crystal, space group, system, functional, remark, result
"amorphous multicomponent oxide with In, Ga and Zn cations in a mole ratio of 1:2:1", -, "In atom (neighbours O at 2.14, 2.15, 2.17, 2.19, 2.34 and 2.36 Å; nearest metal Zn at 2.93 Å), quenched sample no. 2, free of defects", r²SCAN ΔSCF, not checked against measurements; a learned potential made the glass, indium 3d core-level binding energy minus its mean value in the film without defects 0.05 eV
amorphous In-Zn-O with In:Zn = 2:1, -, "In atom (neighbours O at 2.06, 2.15, 2.17, 2.37 and 2.44 Å; H at 1.81 Å; nearest metal Zn at 3.13 Å; 1.81 Å from the defect) at an O vacancy holding two H (charge 0; as two H on metals; the missing O was bonded to 4 In; nearest metals In at 2.1 Å, In at 2.2 Å, In at 2.7 Å, In at 3.0 Å and In at 3.5 Å)", r²SCAN ΔSCF, not checked against measurements; a learned potential made the glass; the structure isn't a minimum in HSE06, indium 3d core-level binding energy minus its mean value in the film without defects -0.42 eV
"amorphous multicomponent oxide with In, Ga and Zn cations in a mole ratio of 2:1:1", -, "In atom (neighbours O at 2.11, 2.15, 2.17, 2.23, 2.36 and 2.47 Å; nearest metal Ga at 3.12 Å), quenched sample no. 3, free of defects", r²SCAN ΔSCF, not checked against measurements; a learned potential made the glass, indium 3d core-level binding energy minus its mean value in the film without defects 0.24 eV
a-InGaZnO4 (cooling rate 3 K/ps), -, "In atom (with a share of the trapped electrons; neighbours O at 2.11, 2.26, 2.28 and 2.52 Å; nearest metal Ga at 2.64 Å; 2.87 Å from the defect) at interstitial H (charge -1; as a hydroxyl; nearest metals Ga at 2.4 Å, Ga at 2.4 Å, In at 2.6 Å, In at 2.7 Å and In at 2.9 Å)", HSE06 ΔSCF on r²SCAN geometries, "not checked against measurements; a learned potential made the glass; metals trap two of the electrons, and in HSE06 such forms are almost never as stable as charge +1; without the cell's charged background, about 0.2 eV higher per unit of positive charge", indium 3d core-level binding energy minus its mean value in the film without defects -0.38 eV
amorphous In-Ga-O with In:Ga = 3:1, -, "In atom (with a share of the trapped electrons; neighbours O at 2.06, 2.13, 2.23 and 2.27 Å; nearest metal In at 2.71 Å; 2.03 Å from the defect) at an O vacancy holding one H (charge -1; as H on metal; the missing O was bonded to 2 In and 1 Ga; nearest metals In at 2.0 Å, In at 2.0 Å, In at 3.4 Å, In at 3.4 Å and In at 3.5 Å)", HSE06 ΔSCF on r²SCAN geometries, "not checked against measurements; a learned potential made the glass; metals trap two of the electrons, and in HSE06 such forms are almost never as stable as charge +1; without the cell's charged background, about 0.2 eV higher per unit of positive charge", indium 3d core-level binding energy minus its mean value in the film without defects -0.27 eV
"amorphous multicomponent oxide with In, Ga and Zn cations in a mole ratio of 3:2:1", -, nearest metal to an H on metal at an O vacancy holding one H (charge -1; with two electrons trapped on metals), r²SCAN ΔSCF, "not checked against measurements; a learned potential made the glass; without the cell's charged background, about 0.2 eV higher per unit of positive charge; most sites may ionize in a larger cell; some sites include a lasting rearrangement of the glass; most sites are probably less stable than at charge +1", In 3d ⟨ΔEb⟩ over 4 In sites (zero at the mean In binding energy of the film without defects) 0.02 eV; lower end of the range of In 3d binding-energy shifts ΔEb at 4 In sites (zero at the In mean of the film without defects) -0.24 eV; In 3d BE shift vs. the defect-free film's In mean (highest of 4 sites occupied by In) 0.55 eV
CuAu-I ordered InGaAs2, P-4m2, "vacancy of As, In and Ga in alternate (001) planes (the real alloy is mostly random), charge +1, atom: In with 3 As at 2.68 to 2.75 Å and 1 In at 3.04 Å, 2.1 Å from the defect", HSE06 ΔSCF on r²SCAN geometries, "such values missed their lab check, which had only other elements; one k-point can split like atoms by about 0.3 eV", In 3d core-level shift relative to the perfect crystal 0.17 eV
"amorphous multicomponent oxide with In, Ga and Zn cations in a mole ratio of 5:1:6", -, "In atom (with a share of the trapped electrons; neighbours O at 2.18, 2.19 and 2.21 Å; nearest metal Zn at 2.62 Å; 5.62 Å from the defect) at interstitial H (charge -1; as a hydroxyl; nearest metals Zn at 2.3 Å, Zn at 2.3 Å, Zn at 2.5 Å, In at 2.6 Å and Ga at 2.7 Å)", r²SCAN ΔSCF, "not checked against measurements; a learned potential made the glass; it may ionize in a larger cell; metals trap two of the electrons, and in HSE06 such forms are almost never as stable as charge +1; includes a lasting rearrangement of the glass; without the cell's charged background, about 0.2 eV higher per unit of positive charge", indium 3d core-level binding energy minus its mean value in the film without defects -0.56 eV
"amorphous multicomponent oxide with In, Ga and Zn cations in a mole ratio of 3:1:2", -, "In atom (neighbours O at 2.02, 2.07, 2.08, 2.22 and 2.33 Å; nearest metal Zn at 2.99 Å; 2.72 Å from the defect) at interstitial H (charge +1; as a hydroxyl; nearest metals In at 2.6 Å, In at 2.7 Å, In at 2.7 Å, Zn at 2.9 Å and Ga at 3.0 Å)", LAK ΔSCF on r²SCAN geometries, "not checked against measurements; a learned potential made the glass; the structure isn't a minimum in HSE06; without the cell's charged background, about 0.2 eV higher per unit of positive charge", indium 3d core-level binding energy minus its mean value in the film without defects 0.02 eV
amorphous In-Ga-O with In:Ga = 1:1, -, "In atom (neighbours O at 2.10, 2.12, 2.18, 2.19, 2.24 and 2.28 Å; nearest metal Ga at 3.21 Å), quenched sample no. 1, free of defects", LAK ΔSCF on r²SCAN geometries, not checked against measurements; a learned potential made the glass, indium 3d core-level binding energy minus its mean value in the film without defects -0.24 eV
"amorphous multicomponent oxide with In, Ga and Zn cations in a mole ratio of 10:1:1", -, "In atom (with a share of the trapped electrons; neighbours O at 2.14, 2.16, 2.21 and 2.36 Å; nearest metal In at 2.69 Å; 2.25 Å from the defect) at an O vacancy holding one H (charge -1; as H on metal; the missing O was bonded to 3 In; nearest metals In at 2.1 Å, In at 2.2 Å, In at 2.3 Å, In at 2.6 Å and In at 3.6 Å)", LAK ΔSCF on r²SCAN geometries, "not checked against measurements; a learned potential made the glass; it may ionize in a larger cell; metals trap two of the electrons, and in HSE06 such forms are almost never as stable as charge +1; without the cell's charged background, about 0.2 eV higher per unit of positive charge", indium 3d core-level binding energy minus its mean value in the film without defects -0.41 eV
a-HfO2-coated a-In3GaZn2O8, -, In atom (bonded to 5 O at 2.06 to 2.25 Å; 4.7 Å into the amorphous In3GaZn2O8 from the interface) in a stack, r²SCAN ΔSCF on HSE06 geometries, atoms' shifts narrowly missed their lab check; one small model of the interface, indium 3d binding energy minus its average over the interior of the amorphous In3GaZn2O8 layer 0.31 eV
amorphous In-Zn-O with In:Zn = 5:1, -, "In atom (neighbours O at 2.05, 2.06, 2.13 and 2.14 Å; H at 1.92 Å; nearest metal Zn at 3.06 Å; 1.92 Å from the defect) at an O vacancy holding two H (charge +2; as one H on metal and a hydroxyl; the missing O was bonded to 3 In; nearest metals In at 2.1 Å, In at 2.1 Å, In at 2.3 Å, In at 3.4 Å and In at 3.6 Å)", HSE06 ΔSCF on r²SCAN geometries, "not checked against measurements; a learned potential made the glass; includes a lasting rearrangement of the glass; without the cell's charged background, about 0.2 eV higher per unit of positive charge", indium 3d core-level binding energy minus its mean value in the film without defects 0.15 eV
amorphous SiO2 on amorphous InGaZnO4, -, In atom (bonded to 4 O at 2.00 to 2.12 Å; 1.9 Å into the amorphous InGaZnO4 from the interface) in a stack, PBEsol ΔSCF on HSE06 geometries, atoms' shifts narrowly missed their lab check; one small model of the interface, indium 3d binding energy minus its average over the interior of the amorphous InGaZnO4 layer 0.45 eV; initial-state (IS) term of the In 3d core-level shift (CLS) with the mean line inside the amorphous InGaZnO4 taken as zero 0.41 eV; core-hole screening contribution to the In 3d shift with respect to the average line in the interior of the amorphous InGaZnO4 0.04 eV
amorphous In-Zn-O with In:Zn = 1:1, -, "In atom (with a share of the trapped electrons; neighbours O at 2.09, 2.13, 2.22 and 2.39 Å; nearest metal Zn at 2.88 Å; 4.98 Å from the defect) at interstitial H (charge -1; as a hydroxyl; nearest metals Zn at 2.2 Å, Zn at 2.4 Å, In at 2.6 Å, In at 2.6 Å and In at 2.7 Å)", HSE06 ΔSCF on r²SCAN geometries, "not checked against measurements; a learned potential made the glass; metals trap two of the electrons, and in HSE06 such forms are almost never as stable as charge +1; includes a lasting rearrangement of the glass; without the cell's charged background, about 0.2 eV higher per unit of positive charge", indium 3d core-level binding energy minus its mean value in the film without defects -0.29 eV
"amorphous multicomponent oxide with In, Ga and Zn cations in a mole ratio of 3:1:1", -, "In atom (neighbours O at 2.07, 2.08, 2.13, 2.15 and 2.15 Å; nearest metal In at 3.16 Å), quenched sample no. 4, free of defects", HSE06 ΔSCF on r²SCAN geometries, not checked against measurements; a learned potential made the glass, indium 3d core-level binding energy minus its mean value in the film without defects 0.39 eV